DFT results

At the r2SCAN+D3(BJ)-ATM level, MgZn4Se5 (space group I-4) shows a lowest optical phonon at the zone centre (negative if imaginary) of 75.85 cm⁻¹, a mean electronic relative permittivity of 5.872, a long-wavelength refractive index (mean over directions) of 2.423 and a birefringence (extraordinary less ordinary index) of -0.001.
According to DFT-r2SCAN, RbSc2F7 (space group Cmmm, No. 65) has a lattice constant a of 6.519 Å, a lattice constant b of 10.77 Å, a lattice constant c of 4.072 Å, a density of 3.581 g/cm³ and a mean distance to the nearest neighbour of 2.140 Å.
According to DFT-r2SCAN, Mg2Cd2S3Se (space group R3m) (remark: without LO-TO splitting) has a top optical phonon of 375 cm-1.
At the DFT-r2SCAN level, HfTa2W3 (space group Amm2, No. 38) (using the TiTa2W3 cell parameters) shows a mean distance to the nearest neighbour of 2.731 Å and a mean distance from the Hf site to its 14 nearest neighbours of 2.987 Å.
At the PET-OMat-S (machine-learned potential) level, HfZr2TaN4 (space group P2/m, No. 10) shows an energy of formation of -1.60 eV/atom.
At the DFT-r2SCAN level, ZrNb2Pd3Zn6 (space group Imm2, No. 44) shows an energy of formation of -0.30 eV/atom.
According to r2SCAN+rVV10, Sc2MnRu2Sn (space group P-3m1, No. 164) has a volume of 16.5 Å³/atom.
At the PBEsol+DMFT level, HfMo2PtS8 (space group C2/m, No. 12) shows a largest lasting moment of a d shell in the paramagnet of 0.417 μB, a largest instantaneous moment of a d shell of 1.840 μB and a mass enhancement of the quasiparticles of 1.255.
At the DFT-r2SCAN level, GaAl2PAs2 (space group P3m1, No. 156) shows a volume of 22.0 Å³/atom.
According to DFT-HSE06, MgZn3Se3Te (space group Pmm2, No. 25) (using the CdZn3Se3Te cell parameters) has a calculated smallest direct gap of 2.078 eV.
According to AM05, RbTl2NbSe4 (space group I-42m) has a volume of 32.7 Å³/atom.
At the DFT-r2SCAN level, PtPd3 (space group Cmmm) shows a volume of 15.0 Å³/atom.